Simulation summary

* LaScNiP$_{2}$ [No. 186], (10$\bar{1}$0) face, 6.9 Å slab: r2SCAN+rVV10 computed energy gap 0.0 eV
* YNi$_{4}$GaAl$_{2}$ [No. 166], (11$\bar{2}$0) face, 6.0 Å slab: hybrid DFT (HSE06) computed energy gap 0.0 eV
* OsGa$_{2}$ [No. 70], (001) face, 8.7 Å slab: hybrid DFT (HSE06) computed energy gap 0.0 eV
* Ti$_{4}$Nb$_{4}$Zn [No. 139]: BEEF-vdW computed energy gap 0.0 eV